{"compound": "IrSF", "space_group": "P3m1", "method": "SevenNet-l3i5+D3(BJ) (machine-learned potential)", "elastic stiffness constant C44 [GPa]": 7.42, "Poisson's ratio ν_H in the Hill approximation": 0.378}
{"compound": "Ca4BiTe2I", "space_group": "I4/mmm", "method": "PET-OMat-S (machine-learned potential)", "elastic stiffness constant C44 [GPa]": 14.46, "Poisson's ratio ν_H in the Hill approximation": 0.227, "speed of sound (longitudinal, polycrystalline) [km/s]": 3.438, "transverse elastic wave velocity in the polycrystal [km/s]": 2.042, "Debye temperature from elastic constants [K]": 207.9}
{"compound": "barium lutetium arsenide (BaLu2As2)", "space_group": "I4/mmm", "method": "PET-MAD-S 1.6 (machine-learned potential)", "elastic stiffness constant C44 [GPa]": 9.55, "Poisson's ratio ν_H in the Hill approximation": 0.345, "speed of sound (longitudinal, polycrystalline) [km/s]": 2.826, "transverse elastic wave velocity in the polycrystal [km/s]": 1.375, "Debye temperature from elastic constants [K]": 149.9}
{"compound": "magnesium scandium iridium silicide (MgScIrSi)", "space_group": "F-43m", "method": "GGA-PBEsol", "elastic stiffness constant C44 [GPa]": 86.08, "Poisson's ratio ν_H in the Hill approximation": 0.355, "speed of sound (longitudinal, polycrystalline) [km/s]": 5.153, "transverse elastic wave velocity in the polycrystal [km/s]": 2.443, "Debye temperature from elastic constants [K]": 330.7}
{"compound": "ordered Cd0.75Hg0.25SnSe", "space_group": "P3m1", "method": "r²SCAN", "elastic stiffness constant C44 [GPa]": 8.95, "Poisson's ratio ν_H in the Hill approximation": 0.212, "speed of sound (longitudinal, polycrystalline) [km/s]": 1.934, "transverse elastic wave velocity in the polycrystal [km/s]": 1.169, "Debye temperature from elastic constants [K]": 125.8}
{"compound": "CGeSi3", "space_group": "R3m", "method": "PET-MAD-S 1.6 (machine-learned potential)", "elastic stiffness constant C44 [GPa]": 57.66, "Poisson's ratio ν_H in the Hill approximation": 0.257, "empirically predicted hardness H_V [GPa]": 9.520, "speed of sound (longitudinal, polycrystalline) [km/s]": 7.504, "transverse elastic wave velocity in the polycrystal [km/s]": 4.290, "Debye temperature from elastic constants [K]": 558.9}
{"compound": "ordered Hg0.25Cd0.75S0.5Te0.5", "space_group": "P3m1", "method": "Stillinger-Weber (force field)", "elastic stiffness constant C44 [GPa]": 23.14, "Poisson's ratio ν_H in the Hill approximation": 0.290, "speed of sound (longitudinal, polycrystalline) [km/s]": 3.612, "transverse elastic wave velocity in the polycrystal [km/s]": 1.963, "Debye temperature from elastic constants [K]": 212.1}
{"compound": "beryllium strontium arsenide (Be2SrAs2)", "space_group": "P-3m1", "method": "PET-MAD-S 1.6 (machine-learned potential)", "elastic stiffness constant C44 [GPa]": 34.71, "Poisson's ratio ν_H in the Hill approximation": 0.235, "speed of sound (longitudinal, polycrystalline) [km/s]": 5.234, "transverse elastic wave velocity in the polycrystal [km/s]": 3.081, "Debye temperature from elastic constants [K]": 380.1}
{"compound": "intermetallic RuCo2Al3", "space_group": "P4/mmm", "method": "PET-OMAD-S (machine-learned potential)", "elastic stiffness constant C44 [GPa]": 132.9, "Poisson's ratio ν_H in the Hill approximation": 0.247, "speed of sound (longitudinal, polycrystalline) [km/s]": 6.976, "transverse elastic wave velocity in the polycrystal [km/s]": 4.042, "Debye temperature from elastic constants [K]": 584.2}
{"compound": "ordered In0.2Al0.8Sb0.8As0.2", "space_group": "R3m", "method": "PET-OMat-S (machine-learned potential)", "elastic stiffness constant C44 [GPa]": 22.81, "Poisson's ratio ν_H in the Hill approximation": 0.275, "empirically predicted hardness H_V [GPa]": 3.838, "speed of sound (longitudinal, polycrystalline) [km/s]": 4.343, "transverse elastic wave velocity in the polycrystal [km/s]": 2.419, "Debye temperature from elastic constants [K]": 258.1}
{"compound": "intermetallic TaAuAl", "space_group": "P4/nmm", "method": "PET-OMat-S (machine-learned potential)", "elastic stiffness constant C44 [GPa]": 45.90, "Poisson's ratio ν_H in the Hill approximation": 0.372, "speed of sound (longitudinal, polycrystalline) [km/s]": 3.830, "transverse elastic wave velocity in the polycrystal [km/s]": 1.730, "Debye temperature from elastic constants [K]": 224.2}
{"compound": "lithium calcium titanium oxide (Li2CaTiO4)", "space_group": "I-42m", "method": "rigid-ion Morse (force field)", "elastic stiffness constant C44 [GPa]": 31.04, "Poisson's ratio ν_H in the Hill approximation": 0.371, "speed of sound (longitudinal, polycrystalline) [km/s]": 6.482, "transverse elastic wave velocity in the polycrystal [km/s]": 2.935, "Debye temperature from elastic constants [K]": 437.9}